DFT results

Task: estimate the ωB97X-D3(BJ) result for gaseous BCl(OEt)⁺ (singlet, cation of: chloro(ethoxo)boron).
Answer: zero point energy (ZPE) 2.071 eV